First-principles data

- scheelite-type lead(II) tungstate (I4<sub>1</sub>/a, no. 88): r²SCAN+rVV10 E<sub>f</sub> -2.11 eV/atom [observed: formation enthalpy -1121 kJ/mol, or -1.936 eV/atom (tetragonal)]
- Y<sub>4</sub>Nb<sub>3</sub>O<sub>12</sub>(AsO<sub>4</sub>) (P2, no. 3): r²SCAN+rVV10 E<sub>f</sub> -3.31 eV/atom
- Y<sub>2</sub>O<sub>2</sub>(CO<sub>3</sub>) (yttrium dioxycarbonate) (Cmcm, no. 63): r²SCAN+D4 E<sub>f</sub> -3.10 eV/atom
- Zn<sub>2</sub>MoO<sub>4</sub>F<sub>2</sub> (C2, no. 5): r²SCAN+rVV10 E<sub>f</sub> -2.17 eV/atom
- full-Heusler Ru<sub>2</sub>TaAl: r2SCAN E<sub>f</sub> -0.83 eV/atom
- Ag<sub>2</sub>Se (disilver selenide) (I4<sub>1</sub>/amd, no. 141): HSE06 E<sub>f</sub> -0.13 eV/atom [observed: Ag2Se (P212121): formation enthalpy -38 kJ/mol (298 K)]
- LiY2Pb6 (Fm-3m): r2SCAN E<sub>f</sub> -0.24 eV/atom
- ZrRuSn (P-62m, no. 189): r2SCAN E<sub>f</sub> -0.59 eV/atom
- K<sub>2</sub>Pd(CN)<sub>4</sub> (potassium tetracyanopalladate) (P-1, no. 2): HSE06 E<sub>f</sub> -0.15 eV/atom
- CsAgO (Cmcm): PBEsol E<sub>f</sub> -0.76 eV/atom
- Cs<sub>4</sub>Cd<sub>3</sub> (P6<sub>3</sub>/m, no. 176): r2SCAN E<sub>f</sub> -0.04 eV/atom
- PbTi(BO3)2 (R-3): r2SCAN E<sub>f</sub> -2.58 eV/atom